Computed values

At the DFT-PBE level, tetragonal NaSrPbLaTi4O12 (P-42m) (remark: doubtful: the cell and its end members may not have kept one structure) shows a mixing energy relative to NaSr2LaTi4O12 and NaPb2LaTi4O12 in the P-42m structure of 1.446 meV per atom.